DFT results

We ran r²SCAN on HSE06 geometries on a Si vacancy in 4H-silicon carbide (P63mc, no. 186) (4H polytype, charge -2, spin 1, on the quasi-cubic site of Si, about Cs symmetry, nucleus: C with 3 Si at 1.82 Å, 3.37 Å from the atom with the most spin, mean of 2 alike) (remark: not fully relaxed) and found that its atomic spin population (Voronoi partitioning) is 0.503 electrons.
We ran DD-PBE0 on HSE06 geometries on interstitial Ni in monoclinic HfO2 (P21/c) (charge -1, spin 1/2, about C1 symmetry, nucleus: Hf with 7 O at 2.10 to 2.29 Å and 1 Ni at 2.61 Å, 2.61 Å from the atom with the most spin) (remark: this charge is never the stable one) and found that its atomic spin population (Voronoi partitioning) is 0.034 electrons.
When a pair made of a substitutional Al impurity and a substitutional Al impurity in c-silicon (charge -1, spin 1/2, about D3d symmetry, nucleus: Si with 4 Si at 2.36 Å, 4.37 Å from the atom with the most spin, mean of 6 alike) is calculated with r²SCAN on HSE06 geometries, the atomic spin population (Voronoi partitioning) is -0.001 electrons.
When a pair made of a substitutional F impurity at the O site and a substitutional F impurity at the O site in low quartz (silica) (charge -1, spin 1/2, about C1 symmetry, nucleus: Si with 1 F at 1.65 Å, 2 O at 1.70 Å and 1 Si at 2.35 Å, part of the defect and with the most spin) is calculated with PBEsol on HSE06 geometries (remark: this charge is never the stable one), the atomic spin population (Voronoi partitioning) is 0.411 electrons.
When C on N's site in beta-Si3N4 (P63/m) (charge 0, spin 1/2, on the N site with 3 Si at a mean 1.73 Å, about C3h symmetry, nucleus: Si with 4 N at 1.73 to 1.74 Å, 3.38 Å from the atom with the most spin, mean of 6 alike) is calculated with HSE, the atomic spin population (Voronoi partitioning) is 0.000 electrons.